scalar-relativistic r2SCAN run on pair of neutral Sr and Sn atoms in vacuum, minimum-energy electronic state among those found finished: energy of the HOMO with the atoms 1.3 Å apart = -3.69 eV, energy of the HOMO with the atoms 1.4 Å apart = -3.61 eV, energy of the HOMO with the atoms 1.5 Å apart = -3.53 eV, energy of the HOMO with the atoms 1.6 Å apart = -3.45 eV, energy of the HOMO with the atoms 1.8 Å apart = -3.27 eV, energy of the HOMO with the atoms 2 Å apart = -3.09 eV
scalar-relativistic r2SCAN run on an isolated pair of neutral He atoms, lowest electronic state found finished: energy of the HOMO with the atoms 0.05 Å apart = -5.68 eV, energy of the HOMO with the atoms 0.07 Å apart = -5.64 eV, energy of the HOMO with the atoms 0.1 Å apart = -5.57 eV, energy of the HOMO with the atoms 0.125 Å apart = -5.51 eV, energy of the HOMO with the atoms 0.15 Å apart = -5.44 eV, energy of the HOMO with the atoms 0.2 Å apart = -5.28 eV
scalar-relativistic r2SCAN run on pair of neutral Te and La atoms in vacuum, minimum-energy electronic state among those found finished: energy of the HOMO with the atoms 0.8 Å apart = -3.84 eV, energy of the HOMO with the atoms 0.9 Å apart = -3.65 eV, energy of the HOMO with the atoms 1 Å apart = -3.16 eV, energy of the HOMO with the atoms 1.1 Å apart = -2.92 eV, energy of the HOMO with the atoms 1.2 Å apart = -2.16 eV, energy of the HOMO with the atoms 1.3 Å apart = -2.81 eV
scalar-relativistic r2SCAN run on pair of neutral Tc and Cd atoms in vacuum, minimum-energy electronic state among those found finished: energy of the HOMO with the atoms 1.4 Å apart = -3.74 eV, energy of the HOMO with the atoms 1.5 Å apart = -3.91 eV, energy of the HOMO with the atoms 1.6 Å apart = -4.09 eV, energy of the HOMO with the atoms 1.8 Å apart = -3.82 eV, energy of the HOMO with the atoms 2 Å apart = -3.60 eV, energy of the HOMO with the atoms 2.2 Å apart = -4.11 eV
scalar-relativistic r2SCAN run on pair of neutral Br and La atoms in vacuum, minimum-energy electronic state among those found finished: energy of the HOMO with the atoms 0.7 Å apart = -3.22 eV, energy of the HOMO with the atoms 0.8 Å apart = -2.73 eV, energy of the HOMO with the atoms 0.9 Å apart = -2.50 eV, energy of the HOMO with the atoms 1 Å apart = -2.07 eV, energy of the HOMO with the atoms 1.1 Å apart = -1.76 eV, energy of the HOMO with the atoms 1.2 Å apart = -2.77 eV
scalar-relativistic r2SCAN run on pair of neutral Cu and Tc atoms in vacuum, minimum-energy electronic state among those found finished: energy of the HOMO with the atoms 1.3 Å apart = -3.74 eV, energy of the HOMO with the atoms 1.4 Å apart = -3.68 eV, energy of the HOMO with the atoms 1.5 Å apart = -3.77 eV, energy of the HOMO with the atoms 1.6 Å apart = -3.54 eV, energy of the HOMO with the atoms 1.8 Å apart = -3.36 eV, energy of the HOMO with the atoms 2 Å apart = -3.28 eV